First-principles data

harmonic transition-state theory on rev-vdW-DF2 predicts that the reaction CH3CH(CH)NC(CH3)N* + O* → CH3CH(C)NC(CH3)N* + OH* on the Co(0001) surface (remark: this method missed its lab check on barriers) has a log₁₀(k1/s⁻¹), forward step, per site with θ = 1 for each adsorbed reactant, T = 200 °C of 0.0, a log₁₀(k1/s⁻¹), forward step, per site with θ = 1 for each adsorbed reactant, T = 300 °C of 2.3, a log₁₀(k1/s⁻¹), forward step, per site with θ = 1 for each adsorbed reactant, T = 400 °C of 4.0 and a log10 kb (s⁻¹ per site, unit coverages) at 300 °C of 3.0.

optB88-vdW//rev-vdW-DF2 predicts that the elementary step HCHO* → HCO* + H* on β-Mo2N(001) (Mo/N termination) (remark: the same calculation in rev-vdW-DF2 missed its lab check) has a reaction barrier measured from the adsorbed reactant of 0.42 eV and an ETS − E(gas-phase reactant) of -1.85 eV.

DFT-r2SCAN predicts that interstitial H in amorphous In-Ga-Zn oxide (In:Ga:Zn = 5:1:3) (charge +1, as a hydroxyl whose O is bonded to In at 2.18 Å, In at 2.20 Å, Zn at 2.33 Å, with the next O 1.88 Å from H) (remark: a learned potential made the glass; this method's wavenumbers just missed their lab check) has a calculated harmonic O-H stretch frequency of 3401 cm⁻¹, an O-H bond length of 0.983 angstrom and a Bader charge of H of 0.60 e.

DD-PBE0 + transition-state theory with r2SCAN prefactors gives H_i in low-density a-InGaZnO4 (ρ = 4.75 g/cm³) (model 5 (168 atoms/cell)) (remark: a learned potential made the glass; the activation energy is too high, to judge by measurements) a log10 of the defect diffusivity in cm²/s, charge +1, 100 °C of -21.8, a log10 of the defect diffusivity in cm²/s, charge +1, 200 °C of -17.4, a log10 of the defect diffusivity in cm²/s, charge +1, 300 °C of -14.6 and a log10 of the defect diffusivity in cm²/s, charge +1, 400 °C of -12.6.

detailed balance with unit sticking on optB88-vdW//rev-vdW-DF2 predicts that SiH2I2 on the Si-terminated PtSi(011) surface (axes b < a < c) (remark: the same calculation in rev-vdW-DF2 missed its lab check on binding energies) has a log10 k_des(200 °C) in s⁻¹ of 10.3, a log10 k_des(300 °C) in s⁻¹ of 11.3 and a log10 k_des(400 °C) in s⁻¹ of 12.0.

rev-vdW-DF2 predicts that the reaction Si(CH3)2(OC(CH3)(CHC(CH3)(O)))* → acac* + Si(CH3)2* on Ni(111) (acac: acetylacetonate) (remark: not checked against measurements) has a ΔEr (each adsorbed species calculated separately) of 0.30 eV.

r2SCAN on r2SCAN+rVV10 geometries predicts that a Mg atom (bonded to 4 N) of gaseous bis(N,N'-diisopropylacetamidinato)magnesium (Mg(iPr-amd)2) (isolated molecule) has a ground-state partial charge on Mg from Bader analysis of 1.65 e and an atoms-in-molecules (AIM) charge on Mg with the core vacancy present and its charge counted of 2.19 e.

PBE0-D3(BJ)//ωB97X-D3(BJ) predicts that the gas-phase dissociation GeMe3(OH) → GeMe2(OH) + CH3 (remark: not checked against measurements) has a bond dissociation energy at 0 K of 3.30 eV.